TaPd2Cu (P4/mmm)
functional: r²SCAN
lattice constant a: 2.844 Å
lattice constant c: 7.263 Å
density: 12.93 g/cm³
mean distance to the nearest neighbour: 2.672 Å
shortest distance between two atoms: 2.633 Å